First-principles data

β-Si3N4(0001) surface with 6.0 OH groups and 6.0 NH groups per nm², etch step (*N)2Si(OH)2 + H2O(g) → (*N)Si(OH)3 + *NH (H2O breaking the Si-N back bond, with a neighbouring group of the surface as the proton's relay; once the site has reacted with 1 H2O; the site also has a dative bond to *NH2), computational cell spanning 1.50 nm² in the surface plane | r2SCAN+rVV10 (remark: includes the relief of any strain from the step before; other bonds change too; the surface is metastable, as it has a lower form; charges from the smooth valence density) | Bader charge summed over all atoms from the incoming gas in the adsorbed-product configuration: -0.32 e
the aqueous cleavage of the In-N bond of InCl2(H2O)-NHIn(OH)2(H2O) (a cluster model of InN) by water, 3 further explicit waters, in pure water, hydrolysis | r2SCAN-D4/SMD//B3LYP-D4 (remark: this method missed its lab check; the change with temperature is unreliable; the metal has fewer neighbors than in many solids, so may react far more easily than its film; the metal may hold too few waters; ωB97M-V's barriers on metals are below measured ones; forms with a further bridge, which can be much lower, were left out) | common logarithm of the transition-state theory (TST) rate per bond per second in pure water at 80 °C: 4.2 | common logarithm of the transition-state theory (TST) rate per bond per second in pure water at 160 °C: 6.1
a-InZnO (In:Zn = 1:2), O atom (neighbours Zn at 1.91 Å (which has 4 O), Zn at 1.98 Å (5 O), In at 2.06 Å (3 O); 1.89 Å from the defect) at an O vacancy with one H 4.2 Å away (charge -1; as H on metal; the missing O was bonded to 2 In and 2 Zn; the metals nearest to the vacant site are In at 1.6 Å, Zn at 2.0 Å, Zn at 2.5 Å, In at 3.1 Å and Zn at 3.3 Å) | r2SCAN (remark: not checked against measurements; a learned potential made the glass; it may ionize in a larger cell; metals trap two of the electrons, and in HSE06 such forms are almost never as stable as charge +1; without the cell's charged background, about 0.2 eV higher per unit of positive charge; with the core hole its sign may differ) | initial-state O 1s core-level binding energy shift relative to the O average in the defect-free film: -0.87 eV | initial-state chemical shift of the O 1s XPS binding energy from the same atom's defect-free value: -0.71 eV
hydroxylated (0001) slab of hexagonal La2O3 (OH coverage: 10.0 nm⁻²), surface O atom (bonded to 5 La; 3.3 Å below the adsorbate-free surface's top heavy atom) beside reacted HCOOH (split into CHO2 (on La) and H (on O)), adsorbed at a surface density of 0.83 × 10¹⁴ per cm² | HSE06 ΔSCF on r2SCAN+rVV10 geometries (remark: its lab check passed, but had no case like this; one of several forms of this termination; the surface is metastable, as it has a lower form; other products may be lower; a little less sure, as it converged slowly) | E_B(O 1s) (adsorbate-free surface E_vac = 0, calibrated to one experimental line): 531.71 eV
Ge DB with Ge_2O backbonding near the GeO2/Ge(001) interface, 0.9 Å into the Ge from interface 1, total charge 0, reaction: Ge-H + NH3 → Ge-NH2 + H2 | RPBE (remark: one path at one site in one model; the bonds that change differ from those named; an end point may not be fully relaxed; may include a change elsewhere in the stack; not checked against measurements) | energy of the final configuration relative to an isolated uncharged passivated centre and one NH3 molecule in vacuum: 0.87 eV
wurtzite GaN (space group P63mc), Ca on Ga's site next to F on N's site, charge 0, spin 1/2, about C1 symmetry, nucleus: N with 4 Ga at 1.93 to 1.96 Å, 1.96 Å from the atom with the most spin, the lower in isotropic coupling's size of 2 such | PBEsol on HSE06 geometries (remark: this charge is never the stable one) | a_iso(¹⁴N): 35.1 MHz | nitrogen-14 anisotropic hyperfine parameter (A∥ − a)/2: 3.49 MHz | ¹⁴N NQCC: 0.11 MHz | net unpaired spin inside the atomic Voronoi polyhedron: 0.082 electrons
gaseous GeMe3(NC4H8), name: trimethyl(pyrrolidino)germane | binary-encounter-Bethe (BEB) theory on G0W0 levels//ωB97X-D3(BJ) (remark: not checked against measurements) | ⟨σ_ion v⟩ for Maxwellian electrons at kT_e = 2 eV: 7.6e-16 m³/s | ⟨σ_ion v⟩ for Maxwellian electrons at kT_e = 3 eV: 5.8e-15 m³/s | ⟨σ_ion v⟩ for Maxwellian electrons at kT_e = 5 eV: 3.7e-14 m³/s | ⟨σ_ion v⟩ for Maxwellian electrons at kT_e = 10 eV: 1.9e-13 m³/s
reaction Ta(NH2)Cp2* → TaCp2* + NH2* on N-terminated ε-TaN(10-11) | harmonic transition-state theory on optB88-vdW//rev-vdW-DF2 (remark: the same calculation in rev-vdW-DF2 missed its lab check on barriers) | log10 of the forward rate constant in s⁻¹ at 200 °C: 6.0 | log10 of the forward rate constant in s⁻¹ at 300 °C: 7.1 | log10 of the forward rate constant in s⁻¹ at 400 °C: 7.9 | log10 of the site-normalized backward rate constant in s⁻¹ at unit coverages, 300 °C: -1.3
Si0.5Ge0.5(100)-(2×1) with the dangling bond of every dimer atom saturated by one H, surface Si atom (bonded to 3 Ge, and to N of the adsorbate; level with the adsorbate-free surface's top heavy atom) beside reacted NH (turned into NH2 (with H from the slab, on Si)), adsorbed at a surface density of 0.82 × 10¹⁴ per cm² | r2SCAN ΔSCF on r2SCAN+rVV10 geometries (remark: one random arrangement of the alloy; other products may be lower) | E_B(Si 2p3/2) (adsorbate-free surface E_vac = 0, calibrated to one experimental line): 104.57 eV | ΔBE(Si 2p3/2) vs. the substrate peak: 0.62 eV | initial-state component of the Si 2p3/2 binding energy shift with respect to the substrate line: 0.32 eV | Si 2p3/2 XPS shift due to final-state effects, measured from the substrate's own peak: 0.30 eV
InGaZnO4 (space group P2/m), (Zn_{Ga} + W_{In}) complex, Ga and Zn ordered in rows, charge 0, spin 1, on the In site with 6 O at a mean 2.19 Å, about Cs symmetry, nucleus: In with 6 O at 2.14 to 2.24 Å, 3.34 Å from the atom with the most spin, mean of 2 alike | PBEsol on HSE06 geometries (remark: sensitive to the k-mesh; the isotropic part lacks core polarization) | ¹¹⁵In isotropic hyperfine constant: 397 MHz | axial hyperfine parameter b for indium-115 (with A∥ = a + 2b): 2.71 MHz
Cu(111) surface, no adsorbates or surface termination groups, reaction Ni(CO)4 → Ni(CO)3* + CO* (dissociative adsorption), cell cross-section 0.88 nm² parallel to the surface | transition-state theory on rev-vdW-DF2//r2SCAN+rVV10 (remark: r2SCAN+rVV10 missed its lab check on barriers) | log10 of the rate constant in s⁻¹ from the adsorbed state at 100 °C: 11.5 | log10 of the rate constant in s⁻¹ from the adsorbed state at 200 °C: 11.8 | log10 of the rate constant in s⁻¹ from the adsorbed state at 300 °C: 12.0 | log10 of the rate constant in s⁻¹ from the adsorbed state at 400 °C: 12.1
GaAs, (V_{As} + N_{As}) complex, charge +1, C1 symmetry, local vibrational mode: the highest of 3, mainly a stretch of Ga-N | RPBE at r2SCAN's lattice (remark: the cell may be too small) | harmonic vibrational frequency (64-site supercell, single k-point): 514 cm-1
isolated slab with 5 metal-atom layers built from bulk P21/c Hf0.5Zr0.5O2 in the (010) orientation, Hf planes alternating with Zr planes, no capping or adsorbates | r2SCAN+rVV10 (remark: not checked against measurements; the k-mesh can miss a band edge) | bulk-referenced electron affinity (average of the two surfaces): 3.87 eV
Ni-doped Σ3 (111)[1-10] symmetric tilt grain boundary of fcc Al, one solute per 0.83 nm² of boundary area | r2SCAN (remark: not checked against measurements; may depend on the cell's size) | free-surface segregation energy, ΔE_seg^FS, relative to substitutional solute in bulk Al, for the lowest-energy site on either fracture surface (negative = segregation favored): 0.06 eV
amorphous In-Ga-Zn oxide (In:Ga:Zn = 2:1:1), H atom (neighbours Zn at 1.84 Å (which has 4 O), Ga at 1.86 Å (4 O), In at 1.97 Å (5 O); nearest O at 2.46 and 2.58 Å) at an O vacancy holding one H (charge +1; as H on metal; the missing O was bonded to 1 In, 2 Ga and 1 Zn; nearest metals Ga at 1.8 Å, Zn at 1.8 Å, In at 2.2 Å, Ga at 2.9 Å and In at 3.7 Å) | HSE06 on r2SCAN geometries (remark: such values missed their lab check, which had only other elements; a learned potential made the glass) | quadrupolar coupling C_Q(²H): -0.035 MHz | quadrupolar asymmetry parameter η_Q: 0.62
aluminum interfacial diffusion at the coincidence-lattice interface of Cu(111) against Ti(0001), 4:3 lattice match, 30° rotation, strains of -0.6% and -0.6% in Ti | r2SCAN (remark: this method missed its lab check; an idealized interface) | excess energy of Al on a substitutional site over the most favorable Al configuration there: 0.00 eV | energy difference between the substitutional Al–vacancy pair on Cu sites and the most stable state of Al there: 0.60 eV
bare RuO2(110), reaction N2H4 → NHNH2* + H* (dissociative adsorption), 1.18 nm² cell | rev-vdW-DF2//r2SCAN+rVV10 (remark: r2SCAN+rVV10 missed its lab check on barriers; its electronic state is in doubt; r2SCAN+rVV10's magnetism here may be an artefact) | transition-state energy relative to the adsorbed state: 0.31 eV | transition-state energy relative to the separated reactants: -2.13 eV | reverse reaction barrier: 0.16 eV
SiO2 on the polar faces of 4H-SiC, O vacancy with added 2 H (charge 0; 1.0 Å into the amorphous SiO2 from the interface at the Si face (0001) of 4H-SiC; nearest its centre are H at 0.9 Å, H at 1.0 Å and Si at 1.7 Å) in a stack | PBEsol on HSE06 geometries (remark: atoms' shifts narrowly missed their lab check; one small model of the interface) | defect-induced Si 2p BE shift in the initial-state approximation (one atom, 3.5 Å from the defect center): 0.02 eV | defect-induced initial-state Si 2p binding-energy shift averaged over 2 atoms 3.8 Å from the defect center: -0.06 eV | defect-induced Si 2p BE shift in the initial-state approximation (one atom, 4.0 Å from the defect center): -0.01 eV
zinc-blende ZnS, point defect Li_{i}, optimal growth conditions for doping, Li at -1.28 eV on a chemical-potential scale where the pure element is 0 | r2SCAN with HSE06 band edges (remark: a lower state may be missing; not checked against measurements) | defect formation energy of the +1 charge state for E_F at the valence band edge: -1.20 eV | formation energy ΔE_f with the Fermi level at the center of the bandgap: 0.49 eV
baddeleyite-type HfO2, (Si_{Hf} + S_{O}) complex, charge +1, spin 1/2, on the O site with 4 Hf at a mean 2.20 Å, about C1 symmetry, nucleus: Si with 4 O at 1.66 to 1.83 Å and 1 S at 2.18 Å, part of the defect, 2.18 Å from the atom with the most spin | HSE06 (remark: this charge is never the stable one; the isotropic part lacks core polarization) | ²⁹Si isotropic hf coupling (A_xx + A_yy + A_zz)/3: 8.00 MHz | axial spin-dipolar term b of the ²⁹Si A-tensor (A∥ = a_iso + 2b): 0.44 MHz
transition state of the gas-phase protolysis Rh(hfac)(CO)2 + HCl → RhCl(CO)2 + Hhfac, singlet path; Hhfac: hexafluoroacetylacetone (enol), hfac: hexafluoroacetylacetonate | ωB97X-D3(BJ) | d(H–O) of the forming bond: 1.71 Å | Mayer bond order of the forming H-O bond: 0.07
Ni2Si (space group Pnma), Sc impurity, chemical potentials bounded by the elemental phases or spontaneous vacancy formation, competing compounds not considered | RPBE on r2SCAN geometries (remark: the same calculation in r2SCAN missed its lab check) | Ni-rich equilibrium activation enthalpy of diffusion via V_Ni, with its most stable site as the zero of energy: 3.87 eV | Q (V_Ni mechanism, equilibrium, Si-rich, from the most stable site): 1.77 eV
TiSi2 (space group Fddd), free-standing 0.62 nm thick (010) film, with a the shortest axis and c the longest, 9 atomic layers, both faces Si-terminated and cut 0.72 Å above the next Ti layer, with 4.9 H atoms/nm² adsorbed in an ordered layer on the top face | r2SCAN | adsorption height of H relative to the highest film atom: 0.69 Å | shortest H(ads)–Si interatomic distance: 1.62 Å | shortest H(ads)–Ti interatomic distance: 1.92 Å
a-GaZnO (Ga:Zn = 1:5), O atom (bonded to 2 Ga and 1 Zn; 2.96 Å from the defect) at an O vacancy (charge 0; the missing O was bonded to 2 Ga and 1 Zn; nearest metals Ga at 1.5 Å, Ga at 1.5 Å, Zn at 2.1 Å, Zn at 3.0 Å and Zn at 3.4 Å) | LAK on r2SCAN geometries (remark: such values missed their lab check; a learned potential made the glass) | C_Q(¹⁷O): 3.22 MHz